First-principles data

amorphous InGaZnO$_{4}$, O atom (bonded to 2 In and 2 Zn; 3.32 Å from the defect) at interstitial H (charge -1; as a hydroxyl; nearest metals Ga at 2.4 Å, Ga at 2.5 Å, Zn at 2.8 Å, Ga at 2.9 Å and Ga at 3.1 Å) | r2SCAN (remark: such values missed their lab check; a learned potential made the glass; metals trap two of the electrons, and in HSE06 such forms are almost never as stable as charge +1) | NQCC C_Q for ¹⁷O 2.30 MHz | electric field gradient asymmetry parameter 0.81